Simulation summary

Rh4Zr3Mg in R-3m, No. 166, (11-20)-oriented surface, thickness t = 11.4 Å; vdW-DF-cx (remark: doubtful: it includes the strain energy of another functional's geometry); surface energy γ: 1.86 J m-2
LiInS2 in Pna21, (100) surface, 6.9 Å film; HSE06; surface energy γ: 0.50 J m-2
SrAs in P-6m2, No. 187, (11-20)-oriented surface, thickness t = 14.4 Å; PET-OMat-S (machine-learned potential); surface energy γ: 0.60 J m-2
Ti2VSi2Ge in Cmmm, (010) surface, 8.6 Å film; r²SCAN; surface energy γ: 1.11 J m-2
CuSrSF in P4/nmm, No. 129, (100)-oriented surface, thickness t = 9.7 Å; r²SCAN; surface energy γ: 0.71 J m-2
In4AuPdSr2 in Amm2, No. 38, (010)-oriented surface, thickness t = 11.4 Å; PBEsol; surface energy γ: 0.92 J m-2
HfYP2 in R-3m, No. 166, (11-20)-oriented surface, thickness t = 3.8 Å; WC (remark: doubtful: it includes the strain energy of another functional's geometry); surface energy γ: 1.54 J m-2
Zn2GeTe4 in I-42m, No. 121, (101)-oriented surface, thickness t = 16.0 Å; HSE06; surface energy γ: 0.22 J m-2
Rh3Ir2 in P21/m, No. 11, (010)-oriented surface, thickness t = 7.6 Å; TM (remark: doubtful: it includes the strain energy of another functional's geometry); surface energy γ: 3.33 J m-2
Ni2As in Fm-3m, No. 225, (111)-oriented surface, thickness t = 6.2 Å; r²SCAN; surface energy γ: 0.58 J m-2
RhLaBa2 in P4/nmm, No. 129, (100)-oriented surface, thickness t = 6.1 Å; vdW-DF-cx (remark: doubtful: it includes the strain energy of another functional's geometry); surface energy γ: 0.85 J m-2
K2RbP in Fm-3m, No. 225, (110)-oriented surface, thickness t = 14.0 Å; MS1 (remark: doubtful: it includes the strain energy of another functional's geometry); surface energy γ: 0.29 J m-2
GaCo4Sc5 in P4/mmm, No. 123, (110)-oriented surface, thickness t = 6.6 Å; HSEsol (remark: doubtful: it includes the strain energy of another functional's geometry); surface energy γ: 1.80 J m-2
TiZrHf2N4 in R-3m, No. 166, (11-20)-oriented surface, thickness t = 6.3 Å; HSE06 (remark: doubtful: it includes the strain energy of another functional's geometry); surface energy γ: 2.92 J m-2
CrLiSe2 in R-3m, No. 166, (11-20)-oriented surface, thickness t = 11.0 Å; HISS (remark: doubtful: it includes the strain energy of another functional's geometry); surface energy γ: 0.88 J m-2
Sn2V in P6422, No. 181, (11-20)-oriented surface, thickness t = 11.3 Å; r²SCAN (remark: doubtful: the cells may be in different spin or electronic states, so their differences needn't come from the stated change); surface energy γ: 0.61 J m-2
Cs4Cl3Br in I4/mmm, No. 139, (100)-oriented surface, thickness t = 10.5 Å; PBEsol+D3 (remark: doubtful: it includes the strain energy of another functional's geometry); surface energy γ: 0.19 J m-2
thorium monoselenide in Pm-3m, No. 221, (110)-oriented surface, thickness t = 5.1 Å; PBEsol; surface energy γ: 1.08 J m-2
MoWZn2N4 in P-6m2, No. 187, (11-20)-oriented surface, thickness t = 7.2 Å; PET-OMat-S (machine-learned potential); surface energy γ: 1.94 J m-2
SrTcO3 in C2/m, (100) surface, 6.1 Å film; HSE06; surface energy γ: 0.45 J m-2
InAlBSb3 in Imm2, (010) surface, 4.2 Å film; PBEsol; surface energy γ: 0.47 J m-2
YFrO2 in P63/mmc, No. 194, (11-20)-oriented surface, thickness t = 7.1 Å; r²SCAN; surface energy γ: 0.58 J m-2
Sc6Ru5Co in Immm, (001) surface, 13.4 Å film; HSE06 (remark: doubtful: it includes the strain energy of another functional's geometry); surface energy γ: 2.08 J m-2
TaLaN2O in Pmc21, No. 26, (010)-oriented surface, thickness t = 11.3 Å; r2SCAN+D3(BJ); surface energy γ: 2.00 J m-2
IrKCs2F6 in Fm-3m, No. 225, (110)-oriented surface, thickness t = 12.8 Å; PBEsol; surface energy γ: 0.34 J m-2
Al2PdZr2 in P4/mbm, No. 127, (100)-oriented surface, thickness t = 19.4 Å; HSE06 (remark: doubtful: it includes the strain energy of another functional's geometry); surface energy γ: 2.01 J m-2
V5Ti in Cmmm, No. 65, (100)-oriented surface, thickness t = 6.4 Å; TM (remark: doubtful: it includes the strain energy of another functional's geometry); surface energy γ: 2.74 J m-2
lithium ozonide in Imm2, No. 44, (100)-oriented surface, thickness t = 4.1 Å; MS1 (remark: doubtful: it includes the strain energy of another functional's geometry); surface energy γ: 0.33 J m-2
iridium monosilicide in P21/c, No. 14, (010)-oriented surface, thickness t = 20.5 Å; HSE06 (remark: doubtful: it includes the strain energy of another functional's geometry); surface energy γ: 2.36 J m-2
CuBa2N2 in I4/mmm, No. 139, (100)-oriented surface, thickness t = 8.0 Å; HSE06 (remark: doubtful: it includes the strain energy of another functional's geometry); surface energy γ: 0.67 J m-2
Cu4Ag5 in Fmm2, No. 42, (010)-oriented surface, thickness t = 5.9 Å; r2SCAN+SOC (remark: doubtful: it includes the strain energy of another functional's geometry); surface energy γ: 1.09 J m-2
Pt5Rh in Cmmm, No. 65, (100)-oriented surface, thickness t = 7.8 Å; HSE12 (remark: doubtful: it includes the strain energy of another functional's geometry); surface energy γ: 2.05 J m-2